gaseous AlMe(hfac), name: (hexafluoroacetylacetonato)(methyl)aluminium / ωB97X-D3(BJ) / r(Al-C) (center to ligand): 1.916 Å / r(Al-O) (center to ligand): 1.721 Å / ∠C–Al–O: 127 deg / angle between two Al–O bonds: 106 deg
the transition state of the gas-phase ligand exchange Mo(CH2CHCH2)Cp(CO)2 + AlCl3 → MoCpCl(CO)2 + Al(CH2CHCH2)Cl2, singlet path, step 1 of 2 / ωB97X-D3(BJ) / Al–C distance (bond formed in the reaction): 2.00 Å / Mayer bond order (MBO) of the Al–C bond created during the reaction: 0.86
the reactant complex of the gas-phase ligand exchange NiCp2 + AlCl3 → NiCpCl + AlCpCl2, triplet / ωB97X-D3(BJ) / Al–C distance (bond formed in the reaction): 2.18 Å / Mayer bond order (MBO) of the Al–C bond created during the reaction: 0.53
gaseous Al(CH2SiMe3)Cl2, name: dichloro(trimethylsilylmethyl)aluminium / ωB97X-D3(BJ) / r(Al-C) (center to ligand): 1.910 Å / r(Al-Cl) (center to ligand): 2.093 Å / smallest angle subtended at aluminum by its carbon and chlorine neighbours: 121 deg / maximum C–Al–Cl valence angle: 122 deg / angle between two Al–Cl bonds: 116 deg